Relaxed structures from a DFT study of the reaction OH* + HCOOH → O2CH* + H2O (surface group's replacement) on hydroxylated bixbyite In2O3(111), with 3.4 bridging OH per nm²

They can include metastable forms and reference structures, such as a clean host or a free molecule. Learned potentials proposed many of the starting structures, and made any amorphous part.

A slab (CH14In48O80), relaxed in r2SCAN+rVV10 with the first 49 atoms held:
143
Lattice="14.3236 0 0 -7.1618 12.4046 0 0 0 27.5" pbc="T T F"
H 4.276 0.312 6.001
H 11.913 3.546 6
H 5.291 8.563 6
H 0.086 6.326 6.257
H -1.729 9.163 6.256
H 1.632 9.319 6.257
O 4.125 0.157 6.938
O 12.12 3.493 6.937
O 5.232 8.755 6.94
O -0.043 6.332 7.211
O 1.694 9.202 7.21
O -1.659 9.272 7.21
O 3.449 5.996 7.621
O -3.697 6.417 7.621
O 0.241 12.394 7.621
O 8.838 3.029 7.812
O 5.363 3.233 7.812
O 7.277 6.14 7.812
O 10.528 0.131 7.859
O 2.008 3.218 7.858
O 8.942 9.053 7.859
In -1.904 5.331 8.169
In 3.492 8.091 8.17
In -1.595 11.385 8.169
In 3.666 1.933 8.328
In 7.031 1.986 8.265
In 10.812 2.209 8.328
In 9.084 5.096 8.264
In 5.364 5.319 8.264
In 7 8.26 8.328
In -0.003 8.269 8.389
In 1.7 5.216 8.525
In -3.497 8.32 8.525
In 1.79 11.269 8.525
In 0.347 2.245 8.673
In -5.394 10.978 8.673
In 5.04 11.583 8.672
O 1.87 0.644 8.817
O 12.826 1.298 8.816
O 6.782 10.46 8.818
O -0.257 4.351 9.133
O 3.517 10.007 9.134
O -3.268 10.448 9.133
O 5.279 0.783 9.196
O 11.002 4.181 9.196
O 5.197 7.437 9.195
O -1.653 7.294 9.305
O 1.667 7.327 9.305
O -0.021 10.185 9.306
O 7.315 2.238 10.332
O 5.447 4.945 10.328
O 8.719 5.209 10.33
O 10.547 1.842 10.528
O 3.48 2.342 10.523
O 7.446 8.217 10.526
O 1.943 4.879 10.686
O -3.903 8.281 10.692
O 1.959 11.648 10.694
O 0.295 2.022 10.844
O -5.559 11.139 10.847
O 5.259 11.645 10.845
In 2.057 0.872 11.169
In 5.413 1.283 11.205
In 12.538 1.35 11.154
In 10.5 4.049 11.207
In 5.561 7.073 11.208
In 6.885 10.184 11.172
In 0.003 4.138 11.309
In -3.58 10.334 11.316
In 3.573 10.339 11.316
In 7.158 4.131 11.365
In 1.783 6.919 11.447
In 0.264 10.494 11.448
In 8.763 1.199 11.483
In 3.818 4.215 11.463
In 8.902 6.988 11.463
In -2.058 7.393 11.457
O -0.294 6.251 11.771
O 1.873 9.026 11.764
O -1.595 9.536 11.785
O -1.929 3.395 11.931
O -3.265 12.385 11.949
O 5.185 9.039 11.956
O 6.873 0.043 12.136
O 10.84 5.931 12.133
O 3.76 6.426 12.131
O 5.595 3.04 12.375
O 8.883 3.318 12.377
O 6.994 6.031 12.374
O 12.653 0.948 13.281
O 1.647 0.982 13.312
O 7.183 10.479 13.308
O 9.124 0.822 13.496
O 0.271 3.947 13.486
O 3.319 4.067 13.463
O 9.024 7.49 13.461
O -3.878 10.198 13.49
O 3.585 10.657 13.5
O 1.491 6.965 13.794
O -1.86 7.626 13.802
In 2.109 9.055 13.921
O 0.385 10.21 13.881
In -0.35 6.03 13.951
In -1.767 9.689 13.964
In -1.682 3.062 14.091
In 5.359 9.416 14.13
In -3.686 12.341 14.114
In 14.315 -0.001 14.205
In 7.304 0.021 14.322
In 3.5 6.044 14.329
In 10.651 6.351 14.328
In 10.879 0.191 14.445
In 5.224 3.165 14.449
In 7.279 6.29 14.448
In 1.886 2.928 14.475
In 8.95 2.97 14.457
In 8.748 9.299 14.464
O -2.005 5.061 14.774
O 3.779 8.134 14.781
O -1.792 11.617 14.775
O 7.044 2.125 14.879
O 8.955 5.059 14.892
O 5.466 5.233 14.887
O 3.671 1.836 15.043
O 10.886 2.299 14.969
O 6.911 8.296 15.038
O 5.464 11.442 15.349
O -0.001 1.932 15.391
O -5.495 11.408 15.395
O 2.174 4.78 15.699
O -4.107 8.132 15.695
O 1.919 12.097 15.85
H -0.225 1.88 16.328
H 1.922 11.27 16.345
H 5.403 11.577 16.306
H -5.445 11.521 16.351
H 2.355 4.741 16.642
H -4.236 7.986 16.637
H 9.375 0.729 16.921
O 11.731 0.727 17.365
O 9.621 1.495 17.573
C 10.909 1.537 17.766
H 11.2 2.409 18.37

A slab (CH14In48O80), relaxed in r2SCAN+rVV10 with the first 49 atoms held:
143
Lattice="14.3236 0 0 -7.1618 12.4046 0 0 0 27.5" pbc="T T F"
H 4.276 0.312 6.001
H 11.913 3.546 6
H 5.291 8.563 6
H 0.086 6.326 6.257
H -1.729 9.163 6.256
H 1.632 9.319 6.257
O 4.125 0.157 6.938
O 12.12 3.493 6.937
O 5.232 8.755 6.94
O -0.043 6.332 7.211
O 1.694 9.202 7.21
O -1.659 9.272 7.21
O 3.449 5.996 7.621
O -3.697 6.417 7.621
O 0.241 12.394 7.621
O 8.838 3.029 7.812
O 5.363 3.233 7.812
O 7.277 6.14 7.812
O 10.528 0.131 7.859
O 2.008 3.218 7.858
O 8.942 9.053 7.859
In -1.904 5.331 8.169
In 3.492 8.091 8.17
In -1.595 11.385 8.169
In 3.666 1.933 8.328
In 7.031 1.986 8.265
In 10.812 2.209 8.328
In 9.084 5.096 8.264
In 5.364 5.319 8.264
In 7 8.26 8.328
In -0.003 8.269 8.389
In 1.7 5.216 8.525
In -3.497 8.32 8.525
In 1.79 11.269 8.525
In 0.347 2.245 8.673
In -5.394 10.978 8.673
In 5.04 11.583 8.672
O 1.87 0.644 8.817
O 12.826 1.298 8.816
O 6.782 10.46 8.818
O -0.257 4.351 9.133
O 3.517 10.007 9.134
O -3.268 10.448 9.133
O 5.279 0.783 9.196
O 11.002 4.181 9.196
O 5.197 7.437 9.195
O -1.653 7.294 9.305
O 1.667 7.327 9.305
O -0.021 10.185 9.306
O 7.321 2.239 10.337
O 5.459 4.946 10.328
O 8.718 5.196 10.335
O 10.546 1.84 10.533
O 3.475 2.343 10.516
O 7.448 8.215 10.521
O 1.942 4.879 10.685
O -3.902 8.283 10.688
O 1.96 11.652 10.699
O 0.295 2.022 10.842
O -5.56 11.137 10.847
O 5.259 11.643 10.844
In 2.058 0.872 11.162
In 5.414 1.287 11.2
In 12.541 1.348 11.15
In 10.488 4.038 11.218
In 5.564 7.065 11.203
In 6.886 10.181 11.166
In 0 4.138 11.307
In -3.578 10.333 11.315
In 3.572 10.338 11.31
In 7.17 4.123 11.393
In 1.783 6.918 11.446
In 0.264 10.495 11.443
In 8.763 1.209 11.504
In 3.822 4.217 11.453
In 8.904 6.985 11.455
In -2.058 7.392 11.454
O -0.293 6.251 11.77
O 1.872 9.028 11.767
O -1.592 9.533 11.788
O -1.931 3.387 11.933
O 5.186 9.035 11.946
O -3.262 12.386 11.943
O 6.865 0.036 12.126
O 10.843 5.931 12.122
O 3.759 6.429 12.128
O 5.577 3.048 12.36
O 8.89 3.305 12.431
O 6.995 6.036 12.373
O 12.672 0.926 13.277
O 1.65 0.977 13.302
O 7.179 10.477 13.309
O 9.026 7.512 13.443
O 9.11 0.806 13.511
O 0.266 3.945 13.483
O 3.314 4.069 13.454
O -3.879 10.205 13.486
O 3.601 10.65 13.5
O 1.489 6.964 13.796
O -1.861 7.623 13.801
In -0.354 6.027 13.95
In 2.106 9.051 13.921
O 0.387 10.213 13.896
In -1.77 9.684 13.966
In -1.686 3.058 14.09
In 5.363 9.402 14.109
In -3.682 12.344 14.105
In -7.156 12.399 14.201
In 7.28 0.024 14.303
In 3.5 6.044 14.324
In 10.646 6.354 14.313
In 10.878 0.186 14.406
In 5.21 3.165 14.437
In 7.281 6.292 14.445
In 1.886 2.929 14.462
In 8.752 9.301 14.46
In 8.946 2.963 14.577
O 6.994 2.098 14.817
O -2.009 5.057 14.767
O 8.963 5.088 14.843
O 3.778 8.136 14.781
O -1.801 11.605 14.783
O 5.462 5.236 14.878
O 3.658 1.834 15.042
O 10.93 2.246 14.993
O 6.91 8.3 15.043
O 0.03 1.932 15.392
O -5.501 11.406 15.399
O 5.463 11.462 15.393
O 2.175 4.78 15.698
O -4.103 8.144 15.69
O 1.975 12.089 15.872
H -0.121 1.944 16.344
H 1.958 11.229 16.305
H 5.515 11.379 16.351
H -5.426 11.524 16.352
H 2.381 4.733 16.636
H -4.251 7.981 16.625
O 8.852 3.006 16.91
H 9.332 0.577 16.989
O 9.532 1.089 17.896
C 9.249 2.351 17.862
H 9.394 2.836 18.839

A slab (CH14In48O80), relaxed in r2SCAN+rVV10 with the first 49 atoms held:
143
Lattice="14.3236 0 0 -7.1618 12.4046 0 0 0 27.5" pbc="T T F"
H 4.276 0.312 6.001
H 11.913 3.546 6
H 5.291 8.563 6
H 0.086 6.326 6.257
H -1.729 9.163 6.256
H 1.632 9.319 6.257
O 4.125 0.157 6.938
O 12.12 3.493 6.937
O 5.232 8.755 6.94
O -0.043 6.332 7.211
O 1.694 9.202 7.21
O -1.659 9.272 7.21
O 3.449 5.996 7.621
O -3.697 6.417 7.621
O 0.241 12.394 7.621
O 8.838 3.029 7.812
O 5.363 3.233 7.812
O 7.277 6.14 7.812
O 10.528 0.131 7.859
O 2.008 3.218 7.858
O 8.942 9.053 7.859
In -1.904 5.331 8.169
In 3.492 8.091 8.17
In -1.595 11.385 8.169
In 3.666 1.933 8.328
In 7.031 1.986 8.265
In 10.812 2.209 8.328
In 9.084 5.096 8.264
In 5.364 5.319 8.264
In 7 8.26 8.328
In -0.003 8.269 8.389
In 1.7 5.216 8.525
In -3.497 8.32 8.525
In 1.79 11.269 8.525
In 0.347 2.245 8.673
In -5.394 10.978 8.673
In 5.04 11.583 8.672
O 1.87 0.644 8.817
O 12.826 1.298 8.816
O 6.782 10.46 8.818
O -0.257 4.351 9.133
O 3.517 10.007 9.134
O -3.268 10.448 9.133
O 5.279 0.783 9.196
O 11.002 4.181 9.196
O 5.197 7.437 9.195
O -1.653 7.294 9.305
O 1.667 7.327 9.305
O -0.021 10.185 9.306
O 7.312 2.245 10.328
O 5.443 4.946 10.329
O 8.719 5.214 10.328
O 10.547 1.845 10.522
O 3.481 2.343 10.526
O 7.448 8.217 10.527
O 1.943 4.884 10.688
O -3.906 8.277 10.692
O 1.96 11.643 10.691
O 0.29 2.021 10.846
O -5.561 11.138 10.848
O 5.261 11.645 10.845
In 2.057 0.872 11.169
In 5.414 1.281 11.208
In 12.533 1.347 11.158
In 10.502 4.053 11.202
In 5.56 7.072 11.208
In 6.885 10.184 11.173
In 0.004 4.14 11.309
In -3.582 10.332 11.314
In 3.576 10.333 11.314
In 7.155 4.136 11.359
In 8.759 1.195 11.46
In 3.815 4.215 11.468
In 1.785 6.927 11.457
In 8.901 6.989 11.466
In -2.058 7.392 11.456
In 0.267 10.487 11.457
O -0.294 6.253 11.775
O 1.89 9.026 11.775
O -1.604 9.528 11.777
O -1.933 3.393 11.939
O -3.263 12.38 11.948
O 5.193 9.035 11.953
O 6.88 0.05 12.136
O 10.842 5.93 12.138
O 3.762 6.421 12.135
O 5.601 3.04 12.379
O 8.885 3.333 12.365
O 6.995 6.031 12.376
O 12.622 0.948 13.292
O 1.651 0.979 13.306
O 7.172 10.489 13.316
O 9.137 0.858 13.468
O 0.273 3.954 13.48
O 3.322 4.068 13.471
O 9.022 7.482 13.471
O -3.883 10.194 13.49
O 3.608 10.659 13.489
O 1.488 6.982 13.805
O -1.862 7.617 13.813
O 0.368 10.206 13.81
In -0.346 6.027 13.957
In 2.109 9.089 13.955
In -1.77 9.686 13.956
In -1.677 3.047 14.09
In 5.359 9.416 14.125
In -3.682 12.34 14.113
In 14.309 0.013 14.205
In 7.329 0.003 14.332
In 3.496 6.051 14.331
In 10.655 6.345 14.329
In 8.953 2.95 14.423
In 7.282 6.285 14.45
In 10.84 0.17 14.466
In 1.885 2.927 14.479
In 5.227 3.163 14.451
In 8.746 9.3 14.467
O -2.004 5.042 14.792
O 3.782 8.139 14.778
O -1.786 11.612 14.774
O 7.052 2.12 14.902
O 8.961 5.04 14.908
O 5.47 5.232 14.893
O 3.675 1.834 15.044
O 6.912 8.296 15.039
O 10.889 2.285 15.062
O 0.012 1.946 15.366
O -5.501 11.41 15.395
O 5.453 11.491 15.397
O 2.165 4.786 15.697
O -4.113 8.124 15.7
O 1.934 11.919 15.693
H -0.256 1.838 16.295
H -5.449 11.534 16.349
H 5.515 11.55 16.359
H 2.321 4.756 16.645
H -4.226 7.997 16.647
H 1.917 12.01 16.649
H 11.821 3.072 17.274
O 12.735 1.27 17.544
C 11.778 2.008 17.54
H 9.921 2.254 17.734
O 10.576 1.57 17.927

A slab (CH14In48O80), relaxed in r2SCAN+rVV10 with the first 49 atoms held:
143
Lattice="14.3236 0 0 -7.1618 12.4046 0 0 0 27.5" pbc="T T F"
H 4.276 0.312 6.001
H 11.913 3.546 6
H 5.291 8.563 6
H 0.086 6.326 6.257
H -1.729 9.163 6.256
H 1.632 9.319 6.257
O 4.125 0.157 6.938
O 12.12 3.493 6.937
O 5.232 8.755 6.94
O -0.043 6.332 7.211
O 1.694 9.202 7.21
O -1.659 9.272 7.21
O 3.449 5.996 7.622
O -3.696 6.416 7.621
O 0.241 12.394 7.621
O 8.838 3.029 7.812
O 5.363 3.233 7.812
O 7.277 6.14 7.812
O 10.528 0.13 7.859
O 2.008 3.218 7.858
O 8.942 9.052 7.859
In -1.904 5.331 8.169
In 3.492 8.091 8.17
In -1.595 11.385 8.169
In 3.666 1.933 8.328
In 7.031 1.986 8.265
In 10.812 2.209 8.328
In 9.084 5.096 8.264
In 5.364 5.319 8.264
In 7 8.26 8.328
In -0.003 8.269 8.389
In 1.7 5.216 8.525
In -3.497 8.32 8.525
In 1.79 11.269 8.525
In 0.347 2.245 8.673
In -5.394 10.978 8.673
In 5.04 11.583 8.672
O 1.87 0.644 8.817
O 12.826 1.298 8.816
O 6.782 10.46 8.818
O -0.257 4.351 9.133
O 3.517 10.007 9.134
O -3.268 10.448 9.133
O 5.279 0.783 9.196
O 11.002 4.181 9.196
O 5.198 7.437 9.195
O -1.653 7.294 9.305
O 1.667 7.327 9.305
O -0.021 10.185 9.306
O 7.332 2.232 10.333
O 5.464 4.94 10.322
O 8.726 5.186 10.339
O 10.547 1.831 10.548
O 3.477 2.352 10.517
O 7.452 8.211 10.526
O 1.942 4.892 10.685
O -3.911 8.268 10.685
O 1.955 11.644 10.711
O 0.306 2.033 10.837
O -5.563 11.143 10.842
O 5.249 11.648 10.848
In 12.559 1.358 11.124
In 2.061 0.874 11.158
In 5.401 1.303 11.19
In 10.499 4.032 11.209
In 5.574 7.069 11.204
In 6.885 10.188 11.162
In 0.01 4.154 11.307
In -3.587 10.328 11.305
In 3.562 10.315 11.324
In 7.167 4.115 11.368
In 3.82 4.23 11.449
In 8.764 1.178 11.524
In 1.792 6.943 11.464
In 8.905 6.975 11.462
In -2.061 7.387 11.454
In 0.268 10.476 11.475
O -0.286 6.261 11.777
O 1.889 9.027 11.814
O -1.616 9.529 11.762
O -1.92 3.395 11.929
O 5.199 9.044 11.937
O -3.264 12.386 11.94
O 6.865 0.077 12.11
O 10.842 5.915 12.131
O 3.771 6.417 12.106
O 5.591 3.047 12.368
O 8.895 3.259 12.397
O 7.002 6.016 12.375
O 12.733 0.966 13.246
O 1.657 0.995 13.301
O 7.198 10.484 13.302
O 0.285 3.962 13.483
O 3.326 4.085 13.454
O 9.028 7.462 13.467
O -3.902 10.185 13.463
O 3.59 10.665 13.509
O 9.1 0.74 13.611
O 1.498 6.988 13.816
O -1.867 7.618 13.792
O 0.322 10.258 13.767
In -1.792 9.681 13.945
In -0.335 6.05 13.961
In -1.651 3.081 14.087
In 2.068 9.093 14.056
In 5.382 9.415 14.099
In -3.714 12.346 14.099
In -7.121 12.399 14.218
In 7.15 0.058 14.263
In 11 0.211 14.296
In 3.516 6.063 14.31
In 10.66 6.334 14.326
In 5.208 3.196 14.439
In 1.9 2.948 14.472
In 8.96 2.931 14.481
In 7.291 6.282 14.45
In 8.759 9.282 14.458
O 3.848 8.112 14.699
O -1.988 5.06 14.779
O -1.875 11.598 14.791
O 7.015 2.156 14.867
O 8.968 5.027 14.89
O 5.477 5.245 14.894
O 3.672 1.847 15.036
O 10.927 2.25 14.967
O 6.933 8.298 15.037
O 5.495 11.512 15.325
O 0.029 1.946 15.39
O -5.473 11.408 15.397
O 2.192 4.788 15.695
O -4.089 8.124 15.685
O 1.912 9.699 16.218
H 5.253 11.318 16.247
O 1.019 12.099 16.209
H -0.141 1.928 16.338
H 1.354 11.141 16.276
H -5.418 11.529 16.351
H 2.358 4.759 16.642
H -4.189 8.001 16.634
C 3.014 9.666 16.908
H 0.493 12.295 16.99
O 3.72 10.644 17.134
H 3.283 8.678 17.315

A slab (CH12In48O79), relaxed in r2SCAN+rVV10 with the first 49 atoms held:
140
Lattice="14.3236 0 0 -7.1618 12.4046 0 0 0 27.5" pbc="T T F"
H 4.276 0.312 6.001
H 11.913 3.546 6
H 5.291 8.563 6
H 0.086 6.326 6.257
H -1.729 9.163 6.256
H 1.632 9.319 6.257
O 4.125 0.157 6.938
O 12.12 3.493 6.937
O 5.232 8.755 6.94
O -0.043 6.332 7.211
O 1.694 9.202 7.21
O -1.659 9.272 7.21
O 3.449 5.996 7.621
O -3.697 6.417 7.621
O 0.241 12.394 7.621
O 8.838 3.029 7.812
O 5.363 3.233 7.812
O 7.277 6.14 7.812
O 10.528 0.131 7.859
O 2.008 3.218 7.858
O 8.942 9.053 7.859
In -1.904 5.331 8.169
In 3.492 8.091 8.17
In -1.595 11.385 8.169
In 3.666 1.933 8.328
In 7.031 1.986 8.265
In 10.812 2.209 8.328
In 9.084 5.096 8.264
In 5.364 5.319 8.264
In 7 8.26 8.328
In -0.003 8.269 8.389
In 1.7 5.216 8.525
In -3.497 8.32 8.525
In 1.79 11.269 8.525
In 0.347 2.245 8.673
In -5.394 10.978 8.673
In 5.04 11.583 8.672
O 1.87 0.644 8.817
O 12.826 1.298 8.816
O 6.782 10.46 8.818
O -0.257 4.351 9.133
O 3.517 10.007 9.134
O -3.268 10.448 9.133
O 5.279 0.783 9.196
O 11.002 4.181 9.196
O 5.197 7.437 9.195
O -1.653 7.294 9.305
O 1.667 7.327 9.305
O -0.021 10.185 9.306
O 7.328 2.242 10.331
O 5.458 4.938 10.325
O 8.726 5.185 10.34
O 10.546 1.832 10.548
O 3.472 2.358 10.519
O 7.458 8.205 10.52
O 1.937 4.897 10.689
O -3.907 8.27 10.688
O 1.96 11.648 10.709
O 0.298 2.029 10.841
O -5.557 11.14 10.841
O 5.262 11.646 10.844
In 2.054 0.874 11.158
In 5.385 1.32 11.18
In 12.55 1.345 11.152
In 10.499 4.029 11.21
In 5.572 7.066 11.204
In 6.891 10.18 11.159
In 0.005 4.153 11.308
In -3.58 10.331 11.305
In 3.574 10.323 11.327
In 7.164 4.118 11.371
In 8.764 1.182 11.515
In 3.811 4.238 11.456
In 1.789 6.953 11.472
In 8.908 6.974 11.461
In -2.059 7.385 11.455
In 0.274 10.469 11.459
O -0.285 6.263 11.782
O 1.894 9.038 11.82
O -1.611 9.528 11.763
O -1.924 3.387 11.933
O 5.209 9.036 11.932
O -3.269 12.392 11.945
O 6.846 0.074 12.056
O 10.845 5.911 12.131
O 3.766 6.419 12.11
O 5.593 3.046 12.382
O 8.89 3.256 12.397
O 7.002 6.018 12.376
O 12.682 0.943 13.287
O 1.642 0.993 13.297
O 7.211 10.471 13.295
O 0.274 3.962 13.481
O 3.319 4.089 13.461
O 9.034 7.462 13.464
O -3.887 10.189 13.47
O 3.634 10.672 13.489
O 9.052 0.734 13.618
O 1.489 7.025 13.83
O -1.865 7.622 13.796
O 0.326 10.3 13.757
In -1.782 9.681 13.945
In -0.329 6.051 13.968
In -1.673 3.072 14.09
In 2.102 9.143 14.067
In 5.391 9.399 14.099
In -3.726 12.346 14.1
In 7.107 0.075 14.171
In -7.142 12.393 14.201
In 3.503 6.074 14.318
In 10.661 6.332 14.327
In 10.927 0.178 14.417
In 1.886 2.948 14.467
In 8.947 2.933 14.482
In 5.194 3.194 14.45
In 7.287 6.28 14.452
In 8.765 9.279 14.456
O 3.85 8.114 14.702
O -1.988 5.063 14.78
O -1.862 11.609 14.791
O 7.004 2.122 14.881
O 8.958 5.027 14.89
O 5.473 5.239 14.895
O 3.658 1.843 15.033
O 10.901 2.27 14.958
O 6.944 8.293 15.045
O 0.024 1.948 15.389
O -5.47 11.415 15.391
O 5.549 11.441 15.367
O 2.173 4.79 15.688
O -4.087 8.124 15.688
O 1.881 9.854 16.165
H -0.124 1.962 16.341
H 5.538 11.368 16.327
H -5.391 11.546 16.342
O 2.756 11.941 16.286
H 2.308 4.786 16.639
H -4.206 7.992 16.633
C 2.195 10.912 16.751
H 1.942 10.959 17.824

A slab (CH12In48O79), relaxed in r2SCAN+rVV10 with the first 49 atoms held:
140
Lattice="14.3236 0 0 -7.1618 12.4046 0 0 0 27.5" pbc="T T F"
H 4.276 0.312 6.001
H 11.913 3.546 6
H 5.291 8.563 6
H 0.086 6.326 6.257
H -1.729 9.163 6.256
H 1.632 9.319 6.257
O 4.125 0.157 6.938
O 12.12 3.493 6.937
O 5.232 8.755 6.94
O -0.043 6.332 7.211
O 1.694 9.202 7.21
O -1.659 9.272 7.21
O 3.449 5.996 7.621
O -3.697 6.417 7.621
O 0.241 12.394 7.621
O 8.838 3.029 7.812
O 5.363 3.233 7.812
O 7.277 6.14 7.812
O 10.528 0.131 7.859
O 2.008 3.218 7.858
O 8.942 9.053 7.859
In -1.904 5.331 8.169
In 3.492 8.091 8.17
In -1.595 11.385 8.169
In 3.666 1.933 8.328
In 7.031 1.986 8.265
In 10.812 2.209 8.328
In 9.084 5.096 8.264
In 5.364 5.319 8.264
In 7 8.26 8.328
In -0.003 8.269 8.389
In 1.7 5.216 8.525
In -3.497 8.32 8.525
In 1.79 11.269 8.525
In 0.347 2.245 8.673
In -5.394 10.978 8.673
In 5.04 11.583 8.672
O 1.87 0.644 8.817
O 12.826 1.298 8.816
O 6.782 10.46 8.818
O -0.257 4.351 9.133
O 3.517 10.007 9.134
O -3.268 10.448 9.133
O 5.279 0.783 9.196
O 11.002 4.181 9.196
O 5.197 7.437 9.195
O -1.653 7.294 9.305
O 1.667 7.327 9.305
O -0.021 10.185 9.306
O 7.328 2.242 10.331
O 5.458 4.937 10.325
O 8.726 5.186 10.34
O 10.546 1.832 10.547
O 3.472 2.357 10.52
O 7.458 8.205 10.52
O 1.937 4.896 10.688
O -3.906 8.271 10.689
O 1.961 11.647 10.709
O 0.297 2.029 10.841
O -5.558 11.14 10.842
O 5.261 11.646 10.844
In 2.053 0.873 11.158
In 5.385 1.319 11.18
In 12.549 1.346 11.151
In 10.499 4.031 11.209
In 5.571 7.065 11.203
In 6.89 10.18 11.159
In 0.005 4.153 11.308
In -3.58 10.331 11.306
In 3.574 10.322 11.327
In 7.164 4.119 11.371
In 8.764 1.183 11.512
In 3.811 4.237 11.456
In 1.789 6.952 11.472
In 8.908 6.975 11.462
In -2.059 7.386 11.456
In 0.275 10.47 11.459
O -0.286 6.262 11.782
O 1.893 9.038 11.821
O -1.609 9.529 11.764
O -1.925 3.387 11.932
O 5.208 9.035 11.929
O -3.269 12.391 11.945
O 6.847 0.074 12.056
O 10.845 5.913 12.131
O 3.766 6.416 12.11
O 5.593 3.046 12.382
O 8.89 3.26 12.397
O 7.001 6.019 12.376
O 12.68 0.945 13.287
O 1.641 0.99 13.298
O 7.206 10.472 13.297
O 0.272 3.96 13.482
O 3.318 4.086 13.461
O 9.034 7.463 13.465
O -3.887 10.189 13.472
O 3.635 10.67 13.491
O 9.054 0.738 13.61
O 1.489 7.022 13.829
O -1.864 7.622 13.797
O 0.329 10.301 13.761
In -1.779 9.682 13.945
In -0.33 6.05 13.967
In -1.675 3.072 14.089
In 2.103 9.139 14.069
In 5.391 9.396 14.096
In -3.725 12.344 14.1
In 7.112 0.075 14.172
In -7.145 12.394 14.202
In 3.503 6.07 14.318
In 10.661 6.333 14.327
In 10.924 0.177 14.417
In 1.885 2.946 14.467
In 8.947 2.934 14.481
In 5.195 3.191 14.45
In 7.286 6.28 14.453
In 8.765 9.28 14.458
O 3.852 8.11 14.699
O -1.989 5.063 14.779
O -1.86 11.61 14.79
O 7.006 2.12 14.881
O 8.958 5.028 14.89
O 5.474 5.237 14.894
O 3.658 1.841 15.033
O 10.9 2.268 14.961
O 6.943 8.293 15.046
O 0.028 1.947 15.391
O -5.473 11.41 15.393
O 5.539 11.453 15.374
O 2.176 4.79 15.687
O -4.088 8.121 15.689
O 1.878 9.826 16.172
H -0.117 1.96 16.343
H 5.54 11.38 16.334
H -5.394 11.538 16.344
O 2.693 11.94 16.26
H 2.305 4.791 16.639
H -4.201 7.99 16.635
C 2.154 10.905 16.739
H 1.88 10.969 17.807

A slab (CH12In48O79), relaxed in r2SCAN+rVV10 with the first 49 atoms held:
140
Lattice="14.3236 0 0 -7.1618 12.4046 0 0 0 27.5" pbc="T T F"
H 4.276 0.312 6.001
H 11.913 3.546 6
H 5.291 8.563 6
H 0.086 6.326 6.257
H -1.729 9.163 6.256
H 1.632 9.319 6.257
O 4.125 0.157 6.938
O 12.12 3.493 6.937
O 5.232 8.755 6.94
O -0.043 6.332 7.211
O 1.694 9.202 7.21
O -1.659 9.272 7.21
O 3.449 5.996 7.622
O -3.696 6.416 7.621
O 0.241 12.394 7.621
O 8.838 3.029 7.812
O 5.363 3.233 7.812
O 7.277 6.14 7.812
O 10.528 0.13 7.859
O 2.008 3.218 7.858
O 8.942 9.052 7.859
In -1.904 5.331 8.169
In 3.492 8.091 8.17
In -1.595 11.385 8.169
In 3.666 1.933 8.328
In 7.031 1.986 8.265
In 10.812 2.209 8.328
In 9.084 5.096 8.264
In 5.364 5.319 8.264
In 7 8.26 8.328
In -0.003 8.269 8.389
In 1.7 5.216 8.525
In -3.497 8.32 8.525
In 1.79 11.269 8.525
In 0.347 2.245 8.673
In -5.394 10.978 8.673
In 5.04 11.583 8.672
O 1.87 0.644 8.817
O 12.826 1.298 8.816
O 6.782 10.46 8.818
O -0.257 4.351 9.133
O 3.517 10.007 9.134
O -3.268 10.448 9.133
O 5.279 0.783 9.196
O 11.002 4.181 9.196
O 5.198 7.437 9.195
O -1.653 7.294 9.305
O 1.667 7.327 9.305
O -0.021 10.185 9.306
O 7.33 2.221 10.34
O 5.455 4.945 10.325
O 8.721 5.188 10.335
O 3.478 2.351 10.516
O 7.45 8.209 10.525
O 10.543 1.83 10.552
O 1.944 4.886 10.685
O -3.907 8.27 10.686
O 1.954 11.651 10.711
O 0.297 2.027 10.84
O -5.56 11.14 10.838
O 5.261 11.648 10.845
In 12.547 1.351 11.15
In 2.06 0.874 11.152
In 5.41 1.292 11.198
In 10.497 4.031 11.209
In 5.569 7.069 11.207
In 6.889 10.181 11.164
In 0.005 4.146 11.306
In -3.584 10.329 11.306
In 3.575 10.337 11.314
In 7.161 4.114 11.365
In 1.787 6.929 11.448
In 8.763 1.181 11.548
In 3.819 4.224 11.456
In 8.903 6.974 11.46
In -2.062 7.388 11.454
In 0.263 10.493 11.466
O -0.29 6.256 11.769
O 1.884 9.031 11.768
O -1.603 9.534 11.771
O -1.924 3.393 11.931
O 5.193 9.04 11.949
O -3.266 12.385 11.933
O 6.866 0.062 12.145
O 10.84 5.916 12.131
O 3.764 6.434 12.124
O 5.582 3.048 12.367
O 8.889 3.274 12.394
O 6.998 6.015 12.372
O 1.653 0.996 13.291
O 12.692 0.953 13.286
O 7.204 10.479 13.29
O 0.275 3.962 13.481
O 3.318 4.094 13.458
O 9.022 7.47 13.461
O -3.899 10.184 13.458
O 3.599 10.675 13.491
O 9.085 0.76 13.625
O 1.491 6.988 13.794
O -1.868 7.622 13.787
O 0.362 10.222 13.836
In 2.1 9.088 13.933
In -0.343 6.047 13.951
In -1.79 9.681 13.952
In -1.668 3.085 14.09
In 5.367 9.424 14.115
In -3.71 12.348 14.091
In -7.129 12.4 14.199
In 7.18 0.055 14.333
In 3.497 6.074 14.324
In 10.654 6.342 14.327
In 10.946 0.207 14.411
In 5.205 3.202 14.442
In 7.282 6.288 14.446
In 8.75 9.29 14.446
In 1.893 2.947 14.465
In 8.952 2.957 14.48
O -1.991 5.075 14.782
O 3.776 8.16 14.77
O -1.865 11.599 14.758
O 7.013 2.179 14.863
O 8.957 5.051 14.895
O 5.457 5.265 14.888
O 3.666 1.85 15.026
O 10.911 2.307 14.963
O 6.915 8.299 15.03
O 5.563 11.429 15.337
O 0.038 1.949 15.389
O -5.466 11.414 15.384
O 2.174 4.802 15.693
O -4.095 8.136 15.679
H -0.103 1.958 16.342
H 5.445 11.378 16.292
H -5.393 11.541 16.336
O 0.796 11.986 16.347
O 3.058 11.957 16.389
H 2.347 4.775 16.639
H -4.194 8.015 16.627
C 1.908 11.862 16.897
H 1.889 11.628 17.975
